Calculated properties

MnNiSi2 (space group P21/m) was studied in r²SCAN, where its bulk elastic modulus equals 149 GPa.
Within r²SCAN, the (110) surface of Mn2FeSi (space group F-43m) is found to have a work function φ of 4.74 eV.
Within r²SCAN, ZnNi2O4 (space group I41/a) is found to have a bulk elastic modulus of 199 GPa.
beta-NaN₃ was studied in r²SCAN, where its volume equals 14.3 Å³/atom.
Within r²SCAN+U+rVV10, trigonal Mg₂Ga₂Ti₂O₉ (space group P3̄c1, no. 165) (no spin) is found to have a theoretical density of 4.73 g/cm^3.
Within r²SCAN, the (121) surface of SrAu2Cd5 (space group Immm) is found to have a surface energy per unit area of 0.66 J/m².
Within r²SCAN+rVV10, tetragonal AgIn₂SbTe₂ (space group I4̄m2, no. 119) is found to have a shear modulus of 16 GPa and an E-modulus of 43 GPa.
Within r²SCAN, monoclinic Ga₃SiCN₃ (space group Pm, no. 6) is found to have a bulk elastic modulus of 205 GPa.